Computed values

Crystal  Case  Functional  Remark  Result
NH on Ir(100)  in-plane cell area 1.19 nm²  r²SCAN+rVV10//rev-vdW-DF2  -  E_f per adsorbate at 13.4 nm⁻² (average, referenced to NH3(g) and H2(g)) 0.45 eV
Al(CH3) on RuAl(110) with mixed Al/Ru termination  in-plane cell area 1.01 nm²  RPBE//rev-vdW-DF2  not checked against measurements  integral formation energy per adsorbate at 1.0 nm⁻², Al(s)/CH4(g)/H2(g) references -0.60 eV; integral formation energy per adsorbate at 6.9 nm⁻², Al(s)/CH4(g)/H2(g) references -0.76 eV; integral formation energy per adsorbate at 7.9 nm⁻², Al(s)/CH4(g)/H2(g) references -0.74 eV; integral formation energy per adsorbate at 8.9 nm⁻², Al(s)/CH4(g)/H2(g) references -0.45 eV; integral formation energy per adsorbate at 9.9 nm⁻², Al(s)/CH4(g)/H2(g) references -0.23 eV